DFT results

At the HSE06+D3 level, tetragonal In$_{3}$GaN$_{4}$ (space group I-42m, no. 121) shows an average volume per atom of 14.0 Å³ per atom.
According to r2SCAN, Co2FeTl (space group Cmcm) has an incompressibility of 105 GPa.